compound & space group & system & observed & theory & remark & result \\
\hline
Sc2Al2SiO8 & Cm & - & - & DFT (PBE) & - & mean nearest-neighbour (NN) distance of scandium for a coordination number of 4 2.014 Å \\
PdPt₂TiSi₄ & Pm, monoclinic & - & - & revPBE & - & density of electronic states g(E) within roughly 0.4 eV on either side of the Fermi level 0.493 states/eV per atom \\
2H-Ag(0001) slab & - & 9.7-Å-thick slab & Ag (phase not stated): work function = 4.26 eV (relatively uncertain, photoemission) & WC & - & vacuum work function 4.6 eV \\
AlMg(101̄0) slab & R3̄m, rhombohedral & 4.4-Å-thick slab & - & DFT (PBE) & doubtful & density of electronic states g(E) within roughly 0.2 eV on either side of the Fermi level 0.478 states/eV per atom \\